[r²SCAN+rVV10] ThGeOTe2 in P4/nmm: calculated energy gap = 0.00 eV
[r²SCAN+U] GdScWO6 in P2_1: formation energy = -3.20 eV atom⁻¹
[r²SCAN+U+rVV10] CsMnBr3 in Pm-3m: total magnetic moment per atom = 0.00 μ_B/atom
[r²SCAN+U+rVV10] Cr2SiO4 in Fddd: calculated energy gap = 2.67 eV
[r²SCAN+rVV10] NaMg2PCl2 in R-3m: formation energy = -1.58 eV atom⁻¹
[r²SCAN] Li6Mg7Ge2As4 in P3m1: total magnetic moment per atom = 0.00 μ_B/atom
[r²SCAN] Li5Zr6As8 in R-3m: formation energy = -1.09 eV atom⁻¹
[GGA-PBEsol] VMn2Zn in Fm-3m: formation energy = -0.02 eV atom⁻¹
[r²SCAN] ScCr2Al4 in I4/mmm, non-spin-polarized: bulk modulus K = 137 GPa
[r²SCAN+rVV10] YPaBr8 in Cm: total magnetic moment per atom = 0.00 μ_B/atom
[GGA-PBE] EuLu2ZnAl2 in I4/mmm: mean atomic volume = 23.2 Å3/atom
[a fit to the RPA's screening (on r²SCAN's bands)] ZnAlPSe in Pmn2_1: inverse screening radius = 1.21 Å⁻¹